Simulation summary

Within DD-RSH-CAM, Bi on B's site in zinc-blende BP in F-43m is found to have a ZPL energy for electron capture by the +2 charge state of 1.16 eV, a Franck-Condon shift d_FC for capture of an electron by a center of charge +2 of 0.09 eV, an emission peak energy for radiative electron capture in charge state +2 of 1.07 eV and an emission linewidth at 300 K for electron capture by the +2 charge state of 0.16 eV.
Within HSE06 on r2SCAN geometries, a hydroxyl's H at interstitial H (charge -1; with two electrons trapped on metals) in amorphous mixed oxide of indium, gallium and zinc in the atomic proportions 2:1:3 (remark: such values missed their lab check, which had only other elements; a learned potential made the glass; most sites may ionize in a larger cell; some sites aren't minima in HSE06; most sites include a lasting rearrangement of the glass; most sites are probably less stable than at charge +1) is found to have a mean ²H abs(C_Q), 4 sites whose O is bonded to 3 Zn of 0.206 MHz.
Within r2SCAN, the complex formed by S replacing N and S replacing N in AlN (charge 0, atom: S with 4 Al at 2.14 to 2.25 Å, part of the defect) is found to have a ground-state partial charge on sulfur from Bader analysis of -1.75 e.
Within r2SCAN-D4/SMD//B3LYP-D4 with no outer waters, the aqueous conversion of [Au(C10H13N2O8)(OH)]⁻ (distorted square pyramidal, singlet, ligand bound by 2 amine N and 2 carboxyl O, protonated at carboxyl O) to [Au(C10H12N2O8)]⁻ (square planar, singlet, ligand bound by 2 amine N and 2 carboxyl O) (balanced by liquid water; ligand, in any protonation state: ethylenediaminetetraacetate) (remark: not checked against measurements) is found to have a standard Gibbs energy change at 25 °C of -7.5 kJ/mol.
Within harmonic transition-state theory on RPBE//rev-vdW-DF2, the reaction MoH2Cp2* → MoHCp2* + H* on Si-terminated Mo5Si3(110) (remark: the reactant is unbound in this method, so this means little) is found to have a log10 k_f(200 °C) in s⁻¹ of 13.0, a log10 k_f(300 °C) in s⁻¹ of 13.1 and a log10 k_f(400 °C) in s⁻¹ of 13.1.
Within r2SCAN, the complex formed by a C self-interstitial and S replacing C in 4H-SiC (4H polytype, charge +1, C1 symmetry, atom: the defect's C, with 1 C and 3 Si as neighbours) is found to have an on-site force constant along the stiffest axis (all other atoms fixed) of 60.4 eV/Å², an on-site IFC (intermediate axis, other atoms fixed) of 24.6 eV/Å² and an on-site force constant along the softest direction (all other atoms fixed) of 5.54 eV/Å².
Within harmonic transition-state theory on RPBE//rev-vdW-DF2, the elementary step AlCl3* → AlCl2* + Cl* on the Al/Ni-terminated NiAl(110) surface precovered by 3.0 Me-amd nm⁻² (1.64 nm² cell, Me-amd: N,N'-dimethylacetamidinate) (remark: may be too fast, as any rise to the separated fragments isn't counted; the reactant is unbound in this method, so this means little) is found to have a log10 k_f(200 °C) in s⁻¹ of 10.0, a log10 k_f(300 °C) in s⁻¹ of 10.4 and a log10 k_f(400 °C) in s⁻¹ of 10.7.
Sc on Mg's site next to Sc on Mg's site in MgO in Fm-3m (charge 0, spin 1, about D2h symmetry, nucleus: O with 6 Mg at 2.06 to 2.11 Å, 4.77 Å from the atom with the most spin, mean of 4 alike) was studied in HSE06, where its ¹⁷O A-tensor eigenvalue of smallest magnitude equals -0.31 MHz, its oxygen-17 hyperfine interaction tensor eigenvalue with the middle absolute value equals -0.32 MHz, its ¹⁷O principal hyperfine coupling constant (largest in magnitude) equals -0.53 MHz and its core contribution to the ¹⁷O Fermi contact term equals 0.00 MHz.
The complex formed by a H interstitial defect and Mg replacing Hf in m-HfO2 (total magnetic moment 0 μB for q = +1 and 1 μB for q = 0) was studied in DD-r2SCAN (remark: one charge is never the lowest (negative U); one vibration describes it poorly; from an extrapolated curve; such values missed their lab check), where its S (q = +1, from the q = 0 geometry) equals 43 and its S (q = 0, from the q = +1 geometry) equals 150.
the reaction Ir(EtCp)(chd)* → Ir(cyclo[CH2CHCHCHCHCH])(EtCp)* + H* on Ir(111) precovered with 5.6 NH per nm² (1.61 nm² cell, chd: 1,3-cyclohexadiene) was studied in harmonic transition-state theory on RPBE//rev-vdW-DF2 (remark: counts from the reactant's rearranged layer; the search may have missed a lower arrangement of the layer; any barrier to entering the layer is left out; may be too fast, as any rise to the separated fragments isn't counted), where its base-10 logarithm of the reaction probability per incident gas molecule at 300 °C, if not blocked by the layer equals -21.3.
the reaction Al(N(CH3)2)* → Al* + N(CH3)2* on Al/Rh-terminated RhAl(110) precovered with 4.0 Cl per nm² (supercell area of 1.01 nm²) was studied in RPBE//rev-vdW-DF2 (remark: the barrier may be too high, as the path starts above the reactants' lowest state; the layer rearranges into a higher form than its reference, and a lower one may exist), where its barrier height from the adsorbed reactant to the transition state equals 2.17 eV and its ΔE_a,app (covered − clean), with gas-phase reference states equals 0.56 eV.
Within PBEsol, the band of the O-H stretch of weakly hydrogen-bonded OH bonded to Si (one mode per cell) at the reacting site before the step Hf-O-H* + SiMe3(NMe2) → Hf-O-SiMe3* + HNMe2 (earlier: HfCl4 binds at O-H and loses Cl as HCl, then H2O replaces the grafted group's Cl with OH, releasing HCl (three times)) on α-cristobalite SiO2(101) with 4.9 single silanols per nm² (1.6 nm² cell) (remark: such values missed their lab check in r2SCAN+rVV10) is found to have a harmonic vibrational wavenumber ν̃ of 3479 cm⁻¹.
Within r2SCAN, an O atom (bonded to 1 In and 3 Zn; 3.87 Å from the defect) at interstitial H (charge +1; as a hydroxyl; nearest metals Zn at 2.3 Å, Zn at 2.3 Å, Zn at 2.6 Å, Zn at 2.9 Å and In at 3.0 Å) in amorphous indium zinc oxide with an atomic In:Zn ratio of 1:1 (remark: not checked against measurements; a learned potential made the glass; without the cell's charged background, about 0.2 eV higher per unit of positive charge; with the core hole its sign may differ) is found to have an initial-state O 1s binding energy relative to the average for oxygen in the defect-free film of 0.10 eV and an initial-state ΔBE(O 1s) vs. the same atom without the defect of -0.01 eV.
H abstraction from (CH3)3CNH2* to give CH3C(CH2)(CH3)NH2* and H* on Mo(110) bearing 1.7 PhEt per nm² (1.75 nm² cell, PhEt: ethylbenzene) was studied in RPBE//rev-vdW-DF2 (remark: the layer rearranges into a higher form than its reference, and a lower one may exist; the search may have missed a lower arrangement of the layer; the clean surface's cell may differ in width), where its ΔE_a,app (covered − clean), with gas-phase reference states equals 0.94 eV.
RhSi in P2_13, cubic (B20 structure, tension along [111], transverse stresses relaxed) was studied in PBEsol, where its true tensile stress σ at ε = 30% equals 20.0 GPa.
An O atom (bonded to 1 Ga and 3 Zn; 3.97 Å from the defect) at an O vacancy holding one H (charge +1; as H on metal; the missing O was bonded to 1 Ga and 3 Zn; nearest metals Ga at 1.7 Å, Zn at 2.2 Å, Zn at 2.3 Å, Zn at 2.6 Å and Zn at 3.4 Å) in amorphous gallium zinc oxide with an atomic Ga:Zn ratio of 1:2 was studied in r2SCAN (remark: such values missed their lab check; a learned potential made the glass), where its electric quadrupole coupling constant C_Q of the O-17 nucleus equals 2.80 MHz and its η_Q equals 0.68.
Within PBE0-D3(BJ) on r2SCAN+rVV10 geometries, the reaction Si-H + CH3OH → Si-OCH3 + H2 of one molecule with one Si-H bond in hydrogenated a-Si containing 10 atomic percent hydrogen (represented by H12Si108) (lowest located in a site search for this bond type) (remark: barely checked against measurements; a learned potential made the glass; some cells of the glass have a lower form; probably about 0.2 eV too low, to judge by coupled cluster on molecules) is found to have a ΔE‡ (relative to the separated gas molecule and glass) of 1.21 eV.
Substitutional Mg in bcc Fe was studied in RPBE (remark: this method missed its lab check), where its relaxation volume ΔV_rel equals 6.9 Å^3, its rate of change of formation energy with (110) in-plane biaxial tensile strain equals -85 meV/% and its strain coefficient of the formation energy for uniaxial stress along [100], tension positive equals -23 meV/%.
an Li atom occupying an Zr site in amorphous Ru50Zr50 (avg. over sites) was studied in PBEsol on r2SCAN geometries (remark: not checked against measurements; a learned potential made the glass; some hops end in hardly any well; only 1 site gave a value; sites were chosen for an easy hop of the host's atom), where its barrier to jump into a neighbouring Zr vacancy equals 0.21 eV.
Within r2SCAN+rVV10, the reaction GaEt3 → GaEt2* + Et* (dissociative adsorption) on bare α-Al2O3(0001) (cell area 1.37 nm²) is found to have an equilibrium length of the product's newly created Ga-O bond of 2.00 Å and an equilibrium length of the product's newly created C-Al bond of 1.98 Å.
Within PBEsol, Co diffusion within the Σ5 symmetric tilt grain boundary with (210) boundary plane and [001] tilt axis in fcc Cu (remark: the same calculation in r2SCAN missed its lab check) is found to have a migration barrier of the Co_Cu–V_Cu complex in the [001] direction of 0.38 eV, a migration barrier of the Co_Cu–V_Cu complex in the [1-20] direction of 0.38 eV, a cobalt interstitial or interstitialcy migration barrier in the [001] direction of 0.60 eV and a cobalt interstitial or interstitialcy migration barrier in the [1-20] direction of 0.93 eV.
The complex formed by Ca replacing Ga and Al replacing Ga in beta-Ga2O3 (charge +1, spin 1, on the Ga site with 6 O at a mean 2.00 Å and the Ga site with 6 O at a mean 2.00 Å, about C1 symmetry, nucleus: O with 2 Ga at 1.87 to 1.88 Å and 1 Al at 1.90 Å, 5.41 Å from the atom with the most spin) was studied in r2SCAN on HSE06 geometries, where its e²qQ/h for ¹⁷O equals 5.02 MHz and its integrated spin magnetization in the atom's Voronoi volume equals 0.111 electrons.
Within r2SCAN, a Zn atom (bonded to 4 O; 3.21 Å from the defect) at an O vacancy (charge +2; the missing O was bonded to 4 Zn; nearest metals Zn at 2.1 Å, Zn at 2.4 Å, Zn at 2.5 Å, Zn at 3.1 Å and Zn at 3.2 Å) in amorphous In-Zn oxide (In:Zn = 1:5) (remark: such values missed their lab check; a learned potential made the glass; includes a lasting rearrangement of the glass) is found to have a C_Q(⁶⁷Zn) of 24.2 MHz and a η_Q of 0.56.
A C atom (bonded to 2 H and 2 C, and to W of the surface) of intact adsorbed tricarbonyl(1,3-cyclohexadiene)ruthenium on bare W(110) (coverage 0.88 per nm²) was studied in r2SCAN ΔSCF on r2SCAN+rVV10 geometries (remark: not checked against measurements; partly dissociated, with a bond stretched by over 18%), where its core-level C 1s binding-energy shift (relative to C bonded to 2 H and 2 C in gaseous Ru(chd)(CO)3, after adding the adsorbate-free surface's work function) equals -0.62 eV, its initial-state part of the C 1s shift (relative to C bonded to 2 H and 2 C in gaseous Ru(chd)(CO)3, after adding the adsorbate-free surface's work function) equals 1.95 eV and its final-state (screening) part of the C 1s shift (relative to C bonded to 2 H and 2 C in gaseous Ru(chd)(CO)3, after adding the adsorbate-free surface's work function) equals -2.57 eV.